## grain-boundary Ru in bcc Mo, S3 (111)[1-10] symmetric tilt boundary, Γ = 1/0.69 atoms/nm²
RPBE results
remark: the same calculation in r2SCAN missed its lab check
segregation energy from a substitutional site in bulk Mo (negative if bound) (most stable site): -1.08 eV

## Ru(0001)-(2×2) with 0.25 ML of O in hcp sites, Cl atom (bonded to Hf) of intact adsorbed HfCl4, adsorbed at an areal density of 0.99/nm²
r2SCAN ΔSCF on r2SCAN+rVV10 geometries results
remark: not checked against measurements
core-level Cl 2p3/2 binding-energy shift (relative to Cl bonded to Hf in gaseous HfCl4, after adding the adsorbate-free surface's work function): -2.24 eV
initial-state part of the Cl 2p3/2 shift (relative to Cl bonded to Hf in gaseous HfCl4, after adding the adsorbate-free surface's work function): -0.39 eV
final-state (screening) part of the Cl 2p3/2 shift (relative to Cl bonded to Hf in gaseous HfCl4, after adding the adsorbate-free surface's work function): -1.85 eV

## amorphous In-Ga-Zn-O (In:Ga:Zn = 4:2:3), Ga atom (bonded to 5 O; 3.57 Å from the defect) at an O vacancy (charge +2; the missing O was bonded to 2 In and 1 Ga; nearest metals In at 2.3 Å, In at 2.3 Å, Ga at 2.4 Å, Zn at 2.6 Å and Zn at 3.4 Å)
HSE06 on r2SCAN geometries results
remark: such values missed their lab check; a learned potential made the glass
quadrupole coupling C_Q of ⁷¹Ga: 10.4 MHz

## cluster of 2 Pt atoms on the bare monoclinic HfO2(-111) surface, lowest-energy geometry found, no chemical reaction with the support
HSE06+D3(BJ)//r2SCAN+rVV10 results
remark: the same calculation in r2SCAN+rVV10 missed its lab check; a lower structure may have been missed
binding energy per atom against free atoms (positive if bound): 3.46 eV

## an isolated pair of neutral Ar and Ag atoms, lowest electronic state found, classical scattering by the repulsive part of the potential, by centre-of-mass energy
scalar-relativistic ωB97M-V results
remark: not checked against measurements
momentum-transfer cross section (at 100 eV): 4.04 Å²
momentum-transfer cross section (at 300 eV): 2.45 Å²
momentum-transfer cross section (at 1000 eV): 1.32 Å²
momentum-transfer cross section (at 3000 eV): 0.648 Å²

## [Sn(C6H4O2)(OH)2(H2O)2](aq), octahedral, singlet, ligand bound by 2 phenolic O; ligand, in any protonation state: catecholate
ωB97M-V/SMD//B3LYP-D4 with no outer waters results
HOMO energy: -7.808 eV
LUMO energy (may be a diffuse state): 0.256 eV
continuum solvation energy: -152.3 kJ/mol
dipole moment: 6.00 D

## monolayer h-BN, reaction HfCl4 → HfCl3* + Cl* (dissociative adsorption), 1.35 nm² cell
transition-state theory on RPBE//r2SCAN+rVV10 results
remark: r2SCAN+rVV10 missed its lab check on barriers; the saddle may be that of another motion
log10 of the rate of crossing the barrier in s⁻¹ (from the gas at 1 Torr, per free site, 100 °C): -48.2
log10 of the rate of crossing the barrier in s⁻¹ (from the gas at 1 Torr, per free site, 200 °C): -38.0
log10 of the rate of crossing the barrier in s⁻¹ (from the gas at 1 Torr, per free site, 300 °C): -31.3
log10 of the rate of crossing the barrier in s⁻¹ (from the gas at 1 Torr, per free site, 400 °C): -26.6

## isolated slab with 5 metal-atom layers built from bulk ferroelectric Pca21 ZrO2 in the (111) orientation, polar axis along c, under +3% biaxial strain, clean surfaces
r2SCAN on r2SCAN+rVV10 geometries results
remark: not checked against measurements; includes the effect of the field from its faces' net charge
excess energy per surface area (mean of both faces, relative to the equally strained crystal): 1.377 J/m²
energy relative to the bulk monoclinic (P21/c) phase without strain: 515.4 meV per cation

## InGaZnO4 quenched into the amorphous state at 270 K ps⁻¹, O atom (bonded to 2 In and 2 Zn; 3.73 Å from the defect) at an O vacancy holding one H (charge -1; as H on metal; the missing O was bonded to 1 In, 1 Ga and 2 Zn; nearest metals Zn at 1.8 Å, In at 2.0 Å, Ga at 2.2 Å, Zn at 2.3 Å and In at 3.4 Å)
DFT (r2SCAN) results
remark: not checked against measurements; a learned potential made the glass; it may ionize in a larger cell; metals trap two of the electrons, and in HSE06 such forms are almost never as stable as charge +1; includes a lasting rearrangement of the glass; without the cell's charged background, about 0.2 eV higher per unit of positive charge; with the core hole its sign may differ
initial-state O 1s binding-energy shift (relative to its element's mean in the defect-free film): 0.08 eV
initial-state O 1s binding-energy shift (relative to the same atom without the defect): -0.06 eV

## HexSH adsorbed on 4H-SiC(0001), with one OH on each top Si atom, not dissociated, surface concentration 0.56E14 cm-2
r2SCAN+rVV10 results
remark: an idealized termination
net Bader charge on the adsorbate: 0.03 e
vacuum level shift on adsorption: -0.08 eV

## gas-phase reaction MoCl5(OEt) → MoCl5 + OEt
a collision-limit estimate on ωB97M-V//PBE0-D3(BJ) results
remark: not checked against measurements; unsure, as CCSD(T) disagrees
log10 of an upper bound on the high-pressure rate constant in s⁻¹ (200 °C): 2.2
log10 of an upper bound on the high-pressure rate constant in s⁻¹ (300 °C): 5.3
log10 of an upper bound on the high-pressure rate constant in s⁻¹ (400 °C): 7.5

## OH-covered Cu2O(100) (5.6 bridging OH per nm²), a model for native Cu oxide, tetraisopropoxohafnium adsorbed, 10 Pa gas pressure, 1.43 nm² cell
transition-state theory on rev-vdW-DF2//r2SCAN+rVV10 results
remark: not checked against measurements; crowded by its periodic images; includes a rearrangement of the surface
log10 of the equilibrium fractional coverage by the intact molecule, ignoring reactions (250 °C): -6.3

## diamond cubic Si (Fd-3m), interstitial Sc, charge 0, spin 3/2, about Td symmetry, nucleus: Si with 4 Si at 2.32 to 2.45 Å and 1 Sc at 2.51 Å, 2.51 Å from the atom with the most spin, mean of 4 alike
r2SCAN on HSE06 geometries results
remark: the ground state is unsure; sensitive to the k-mesh; the isotropic part lacks core polarization
isotropic ²⁹Si hyperfine coupling a: -15.1 MHz
axial ²⁹Si hyperfine coupling b (A∥ = a + 2b): -1.40 MHz

## Al0.67Sc0.33N, layered hexagonal, buckling suppressed by constraint, Hf dopant on 12.5% and compensating V_cation on 4.17% of cation sites, relaxed lattice parameters and positions (zero stress), one Al24Sc16Hf6N48 SQS, no configurational averaging
DFT (r2SCAN) results
remark: not checked against measurements
lattice constant a: 3.496 Å
lattice constant c: 4.376 Å

## wz-GaN with a cation-site La concentration of 16.7%, (0001) layer biaxially strained by +1%, one Ga40La8N48 quasirandom cell, no configurational averaging
r2SCAN+rVV10 results
remark: not checked against measurements
longitudinal sound speed along c at open circuit: 6.83 km/s

## a 5-atom Mn cluster on monolayer MoS2, unreacted with the surface
r2SCAN+rVV10 results
remark: this method missed its lab check
energy of the heaped or upright form less the flat-lying form: -0.43 eV

## tetragonal (P42/nmc) ZrO2 with N on 3.12% of the anion sites and H on 3.12% of the anion sites, σ = 0, Zr32O60N2H2 supercell
r2SCAN+rVV10 results
mean Bader charge of Zr: 2.68 e
mean Bader charge of O: -1.35 e
mean Bader charge of H: -0.62 e
mean Bader charge of N: -1.72 e

## Nb5Pt3O (P63/mcm, hexagonal), relaxed using the r2SCAN functional
r2SCAN + Boltzmann transport with a constant mean free path results
remark: not checked against measurements
transverse orbital magnetoresistance Δρ/ρ (averaged over three axes, with field times mean free path at 100 T nm): 5.2 %
transverse orbital magnetoresistance Δρ/ρ (averaged over three axes, with field times mean free path at 1000 T nm): 100 %
longitudinal orbital magnetoresistance Δρ/ρ (averaged over three axes, with field times mean free path at 100 T nm): 2.4 %
longitudinal orbital magnetoresistance Δρ/ρ (averaged over three axes, with field times mean free path at 1000 T nm): 33 %

## aqueous [RuO2F2(OH)]⁻ ion, trigonal bipyramidal, triplet
ωB97M-V/SMD//B3LYP-D4 with no outer waters results
intrinsic atomic orbital charge on Ru: 1.90 e
mean intrinsic atomic orbital charge per F ligand: -0.67 e
mean intrinsic atomic orbital charge per oxo ligand: -0.58 e
intrinsic atomic orbital charge on the hydroxide ligand: -0.40 e
intrinsic atomic orbital charge on the most positive H: 0.411 e
spin population on Ru: 1.05

## unimolecular decomposition of SF3Br(g) to SF3(g) and Br(g)
ωB97M-V//ωB97X-D3(BJ) results
remark: not checked against measurements
bond dissociation energy at 0 K: 1.74 eV

## magnesium-doped ZnO, rocksalt phase, doping level 4.17% of cation sites, relaxed lattice parameters and positions (zero stress), one Zn46Mg2O48 SQS, no configurational averaging
r2SCAN+rVV10 results
remark: this method missed its lab check
energy relative to the wurtzite phase: 134.9 meV per formula unit

## bare tungsten(110), tetrakis(ethylmethylamido)hafnium adsorbed on a full inhibitor layer of (dimethylamino)trimethylsilane (bound by SiMe3(NMe2) → SiC5H14N* + ½ H2; 2.0 per nm²), less one molecule per cell,, supercell area of 1.48 nm²
r2SCAN+rVV10 results
shortest distance from the molecule's Hf to the surface's W: 3.16 Å
shortest distance from the molecule's N to the surface's W: 2.27 Å
height of the precursor's Hf above the undisturbed layer's top heavy atom: -1.9 Å
net Bader charge of the adsorbed molecule: -0.31 e

## ferroelectric t-PbTiO3(001) (P4mm) between (001)-oriented platinum plates with no voltage across them, 17 cation planes thick, ending in TiO2, fcc Pt strained to fit the film, abrupt single-domain model
TASK on r2SCAN+rVV10 geometries results
remark: the same calculation in HSE06 missed its lab check
electron barrier (interface that the polarization points away from): 1.04 eV
electron barrier (interface that the polarization points toward): 0.48 eV
hole barrier (interface that the polarization points away from): 1.49 eV
hole barrier (interface that the polarization points toward): 2.05 eV

## zincblende gallium arsenide (F-43m, cubic), substitutional F on the As site, charge 0, atom: Ga with 1 F at 2.02 Å and 3 As at 2.41 to 2.49 Å, 2.0 Å from the defect
PBEsol ΔSCF on r2SCAN geometries results
remark: such values missed their lab check, which had only other elements; one k-point can split like atoms by about 0.3 eV
core-level Ga 2p binding-energy shift (relative to the perfect crystal): 0.45 eV

## CaCu5 (P6/mmm, hexagonal), relaxed using the r2SCAN functional
HSE06 + Boltzmann transport with a constant mean free path results
remark: the same calculation in r2SCAN missed its lab check
apparent carrier density from the size of the mean Hall coefficient at 295 K: 4.05 ×10²² cm⁻³
Hall mobility at 295 K per nm of mean free path: 1.60 cm²/(V s)

## amorphous SiO2 with 4.1 OH per nm², reaction O-H* + SiMe3(NHSiMe3) → O-SiMe3* + SiMe3(NH2) (SiMe3(NHSiMe3) = hexamethyldisilazane), 1.45 nm² cell, gas at 10 Pa
transition-state theory on optB88-vdW//r2SCAN+rVV10 results
remark: r2SCAN+rVV10 missed its lab check on sticking probabilities; one patch of a glass that a learned potential made; the reference surface relaxed to a lower form; the slab has a lower form
Arrhenius activation energy of the reaction from the adsorbed state (250 °C): 0.58 eV
log10 of the rate constant of the reaction from the adsorbed state in s⁻¹ (250 °C): 5.8
log10 of the reverse rate constant in s⁻¹ (250 °C): 3.6
log10 of the reaction probability per collision (250 °C): -0.6

## gaseous Sb(OH)3⁻, doublet, anion of: trihydroxoantimony
ωB97X-D3(BJ) results
Hirshfeld charge on the Sb atom: 0.11 e
least positive Hirshfeld charge on one hydroxo ligand: -0.42 e
most positive Hirshfeld charge on one hydroxo ligand: -0.30 e
Hirshfeld spin population on the Sb atom: 0.81
lowest Hirshfeld spin population on one hydroxo ligand: 0.06
highest Hirshfeld spin population on one hydroxo ligand: 0.07

## amorphous In-Ga-Zn-O (In:Ga:Zn = 2:3:1), Ga atom (bonded to 4 O; 3.69 Å from the defect) at an O vacancy (charge +2; the missing O was bonded to 1 In and 2 Ga; nearest metals In at 2.2 Å, Ga at 2.2 Å, Ga at 2.3 Å, In at 3.4 Å and Zn at 3.4 Å)
DFT (r2SCAN) results
remark: such values missed their lab check; a learned potential made the glass
quadrupole coupling C_Q of ⁷¹Ga: -26.7 MHz
field-gradient asymmetry η: 0.51

## gas-phase reaction SiH3(NHiPr) → SiH4 + HN=CMe2
PBE0-D3(BJ) results
magnitude of the transition state's imaginary frequency: 694 cm-1
C-H distance in the transition state (breaking bond): 2.036 Å
Si-N distance in the transition state (breaking bond): 1.853 Å
Si-H distance in the transition state (forming bond): 1.706 Å

## clean Si0.5Ge0.5(100)-p(2×2) with buckled dimers, surface Si atom (bonded to Si and 2 Ge, and to I of the adsorbate; 0.6 Å below the adsorbate-free surface's top heavy atom) beside reacted SiH2I2 (split into H2ISi (on Ge and Si) and I (on Si)), adsorbed at an areal density of 0.82/nm²
HSE06 ΔSCF on r2SCAN+rVV10 geometries results
remark: its lab check passed, but had no case like this; one random arrangement of the alloy; other products may be lower
core-level Si 2p3/2 binding energy (from the vacuum level of the adsorbate-free surface, calibrated to one measured line): 104.88 eV
core-level Si 2p3/2 binding-energy shift (relative to the substrate's own line): 0.65 eV

## CoH(PF2)(PF3)2 adsorbed on Al/Co-terminated CoAl(110)
rev-vdW-DF2 results
remark: the program warned about an electronic state; some starts fell apart, so it may be short-lived
shortest bond from adsorbate Co to surface Al: 2.38 Å
shortest bond from adsorbate Co to surface Co: 2.69 Å
shortest bond from adsorbate P to surface Co: 2.15 Å
shortest bond from adsorbate P to surface Al: 2.63 Å
shortest bond from adsorbate H to surface Co: 1.70 Å
shortest bond from adsorbate H to surface Al: 2.00 Å

## unmodified TiN (100) surface, ordered monolayer of the amine C12H27N (R-NH2 → RNH2*, R = dodecyl), grafting density 4.48 molecules/nm², 2 per simulation cell
optB88-vdW on rev-vdW-DF2 geometries results
remark: not checked against measurements
reaction energy per molecule (from the uncoated surface and the gas, negative if favourable): -2.21 eV